amorphous Ta2O5 with 4.7 OH per nm² after the reaction O-H* + MoCp2H2 → O-MoH(C5H5)2* + H2, reaction MoH(C5H5)2* + H2 → MoH2(C5H5)2* + H* (with that H on an atom that held the fragment, and then MoC10H12 leaves to the gas), 1.27 nm² periodic slab model by rev-vdW-DF2//r²SCAN+rVV10 (remark: not checked against measurements; one patch of a glass that a learned potential made; the precursor's own reaction is doubtful; the slab has a lower form) => E(adsorbed products) − E(separated reactants) -0.18 eV, overall reaction energy, separated reactants to separated products 1.01 eV, desorption energy E_des of the gas-phase product 1.19 eV
W(110), with half a layer of O in threefold hollows (2×1), reaction MoCl5 → MoCl4* + Cl* at a full inhibitor layer of butanethiol (bound by BuSH → C4H9S* + ½ H2; 5.3 per nm²), 1.70 nm² cell by optB88-vdW//r²SCAN+rVV10 (remark: not checked against measurements; a product has no bond to the surface, and might desorb; includes a rearrangement of the surface; the inhibitors move aside, over an unknown barrier) => E(adsorbed products) − E(separated reactants) -0.57 eV
O-precovered Ru(0001) (θ = 0.25 ML, hcp hollows, 2×2 structure), reaction O-[C3H9Si]* + Hf(NMe2)4 → O-Hf(NMe2)3* + [C3H9Si]NMe2 (Hf(NMe2)4 = tetrakis(dimethylamido)hafnium) at a full inhibitor layer of (dimethylamino)trimethylsilane (bound by SiMe3(NMe2) → SiC3H9* + C2H6N*; 1.1 per nm²), 1.76 nm² supercell, gas pressure 10 Pa by transition-state theory on rev-vdW-DF2//r²SCAN+rVV10 (remark: not checked against measurements; a higher saddle may lie on the way; an unconfirmed saddle; the separated products may be too high; with estimated vibrations) => lg(r_net / s⁻¹) per site, competing pathways excluded, T = 150 °C -6.3, lg(r_net / s⁻¹) per site, competing pathways excluded, T = 250 °C -6.2, lg(r_net / s⁻¹) per site, competing pathways excluded, T = 350 °C -6.1
wz-CoO(0001) with 5.7 bridging OH nm⁻², as a model of the native oxide on cobalt, reaction Ru(tmm)(CO)3 → Ru(tmm)(CO)2* + CO (Ru(tmm)(CO)3 = tricarbonyl(trimethylenemethane)ruthenium) at a full inhibitor layer of (dimethylamino)trimethylsilane (bound by SiMe3(NMe2) + H* → SiC3H9* + C2H7N; 2.8 per nm²), 1.40 nm² periodic slab model by optB88-vdW//r²SCAN+rVV10 (remark: not checked against measurements; from a constrained structure, not a true saddle; this method nearly closes the oxide's gap) => transition-state energy relative to the separated reactants 3.07 eV, energy barrier with respect to the adsorbed state 3.57 eV, ETS(inhibited) − ETS(uninhibited), each at its best site 2.44 eV